Simulation summary

Calculations on Lu on Hf's site next to Sn on Hf's site in monoclinic HfO2 in P21/c with hybrid DFT (HSE06) yield a binding energy Eb (energy released on pairing) for Lu_Hf^+ + Sn_Hf^0 ⇌ (Lu_Hf-Sn_Hf)^+ of 0.18 eV, a binding energy Eb (energy released on pairing) for Lu_Hf^0 + Sn_Hf^0 ⇌ (Lu_Hf-Sn_Hf)^0 of 0.14 eV, a binding energy Eb (energy released on pairing) for Lu_Hf^- + Sn_Hf^0 ⇌ (Lu_Hf-Sn_Hf)^- of 0.06 eV and a binding energy Eb (energy released on pairing) for Lu_Hf^- + Sn_Hf^2- ⇌ (Lu_Hf-Sn_Hf)^3- of -0.35 eV.